Simulation summary

Compound	System	Method	Remark	Mo 3d5/2 core-level binding energy (CLBE, Fermi-level reference, aligned to one measured peak) [eV]	ΔBE(Mo 3d5/2) vs. the substrate peak [eV]
Mo(110) with half a monolayer of O adsorbed at three-fold hollows in a (2×1) pattern	surface Mo atom (bonded to O and 10 Mo, and to N and C of the adsorbate; 1.1 Å below the adsorbate-free surface's top heavy atom) beside reacted imidazole (split into C3H3N2 (on Mo) and H (on Mo)), surface concentration Γ = 0.89 nm⁻²	PBEsol ΔSCF on r2SCAN+rVV10 geometries	its lab check passed, but had no case like this; other products may be lower	228.19	0.29